## one C guest atom on a free-standing graphene sheet with a one-ring, six-atom pore whose 6 pore-edge carbons each hold one H
r2SCAN+rVV10 results
remark: r2SCAN+rVV10 missed the one such barrier measured; changing places with one of the sheet's atoms may be far easier
TS energy for crossing the sheet (free-atom reference): -1.80 eV
energy relative to an adatom on the pristine sheet, at the transition state for passing through: -0.79 eV

## isolated Zr atom on defective free-standing ML 1T-HfS2 (one V_S, upper S sublayer)
r2SCAN+rVV10 results
remark: this method missed its lab check; may not be converged
ETS − E_free atom for penetration through the sheet: -2.48 eV
relative energy of the pass-through transition state (zero: Zr atom in its bulk): 3.48 eV
transition-state energy for passing through the sheet, relative to an adatom on the pristine sheet: 2.30 eV

## one Ta atom on free-standing pristine monolayer 1H-MoS2, at 2% biaxial tension
r2SCAN+rVV10 results
remark: this method missed its lab check
ETS − E_free atom for penetration through the sheet: -2.97 eV
relative energy of the pass-through transition state (zero: Ta atom in its bulk): 5.34 eV

## one F atom on free-standing graphene with a trivacancy
HSE06-D3(BJ) on r2SCAN+rVV10 geometries results
remark: r2SCAN+rVV10 missed the one such barrier measured; partly strain, at r2SCAN+rVV10's lattice constant
TS energy for crossing the sheet (free-atom reference): -4.79 eV
through-sheet TS energy relative to ½ F2: -4.04 eV
energy relative to an adatom on the pristine sheet, at the transition state for passing through: -3.55 eV

## Cd single atom on pristine 1T-phase PtS2 monolayer, free-standing
r2SCAN+rVV10 results
remark: this method missed its lab check; may not be converged; the highest hop lies on one face, not in the crossing
ETS − E_free atom for penetration through the sheet: 2.64 eV
relative energy of the pass-through transition state (zero: Cd atom in its bulk): 3.97 eV

## lone Mn atom on free-standing graphene with a triangular tetravacancy (central C and its three neighbours missing) singly H-terminated at its 6 rim sites
HSE06+rVV10 on r2SCAN+rVV10 geometries results
remark: the same calculation in r2SCAN+rVV10 missed its lab check
ETS − E_free atom for penetration through the sheet: -0.09 eV
transition-state energy for passing through the sheet, relative to an adatom on the pristine sheet: -0.05 eV

## lone Fe atom on free-standing graphene with a triangular tetravacancy (central C and its three neighbours missing) singly H-terminated at its 6 rim sites
HSE06+rVV10 on r2SCAN+rVV10 geometries results
remark: the same calculation in r2SCAN+rVV10 missed its lab check
ETS − E_free atom for penetration through the sheet: -0.49 eV
transition-state energy for passing through the sheet, relative to an adatom on the pristine sheet: -0.36 eV

## one P atom on a free-standing trigonal prismatic (1H) WS2 monolayer with one top-plane S atom removed
r2SCAN+rVV10 results
remark: r2SCAN+rVV10 missed the one such barrier measured; bonds of the sheet break open; new bonds form within the sheet; a lower path may be missing
TS energy for crossing the sheet (free-atom reference): 2.21 eV
energy relative to an adatom on the pristine sheet, at the transition state for passing through: 2.79 eV